First-principles data

formula; space group; method; result
Ti2TaB4 (titanium tantalum boride); Immm; r²SCAN; E_f -0.9 eV per atom
Fe3Rh3Pt2 intermetallic; Pmmm; r²SCAN; "N(E_F) with SOC 0.71 per eV per atom; cohesive energy E_c including the spin-orbit interaction 5.19 eV per atom"
Na2TeO3; P21/c; r²SCAN; "44 component of the elastic stiffness tensor in Voigt notation 23.0 GPa; 55 component of the elastic stiffness tensor in Voigt notation 29.7 GPa; 66 component of the elastic stiffness tensor in Voigt notation 30.4 GPa; 15 component of the elastic stiffness tensor in Voigt notation -8.5 GPa; 25 component of the elastic stiffness tensor in Voigt notation 2.2 GPa; 35 component of the elastic stiffness tensor in Voigt notation -5.7 GPa"
La3Co4Ni2; C2/m; r²SCAN; bulk modulus B 85 GPa
Y8Mg; Fmmm; r²SCAN; "V_zz at the Mg nucleus -0.08 ×10²¹ V/m²; Mg-site field-gradient asymmetry parameter 0.51; Mg NQCC (absolute value) 0.395 MHz; highest nuclear quadrupole resonance frequency of magnesium 0.113 MHz"
Zr5Rh4Pd; P4/mmm; r²SCAN; "11 component of the elastic stiffness tensor in Voigt notation 186 GPa; 12 component of the elastic stiffness tensor in Voigt notation 175 GPa; 13 component of the elastic stiffness tensor in Voigt notation 143 GPa; 33 component of the elastic stiffness tensor in Voigt notation 230 GPa; 44 component of the elastic stiffness tensor in Voigt notation 37.7 GPa; 66 component of the elastic stiffness tensor in Voigt notation 40.2 GPa"
SnGeCl4; C2/m; r2SCAN + spin-orbit coupling; "spin-orbit-induced spin splitting in the valence band 0.00 meV; k-linear spin-splitting coefficient of the valence band 0.00 eV Å; spin-splitting energy ΔE (CB) 0.00 meV; spin-splitting coefficient α for conduction electrons 0.00 eV Å"
MnCoRhGe; F-43m; r²SCAN; V/N 13 Å^3/atom
MgAg6In; P4/mmm; r²SCAN; (ρλ)_max (worst transport axis) 11.2 ×10⁻¹⁶ Ω m²
V3Sb(PO4)4; Pm; HSE; maximum absolute site-projected moment within V spheres 1.54 μB
C12H22O2; P2_1; r²SCAN; r2SCAN E_g w/o SOC 5.06 eV
Sr2Ru5B4 (strontium ruthenium boride); Fmmm; r²SCAN; "average Bader volume per Sr atom 16.7 Å^3; average Bader volume per Ru atom 17.4 Å^3; average Bader volume per B atom 9.7 Å^3"